Simulation summary

MACE-MPA-0 (machine-learned potential) run on TiSiO4 (#26) finished: volume = 18.6 Å³ per atom
PET-OMAD-S (machine-learned potential) run on GaBP2 (#115) finished: shear modulus (Hill average) = 70.41 GPa, Young's modulus (Hill average) = 175.3 GPa, elastic constant C11 = 216.3 GPa, elastic constant C12 = 47.15 GPa, elastic constant C13 = 74.98 GPa, elastic constant C33 = 205.8 GPa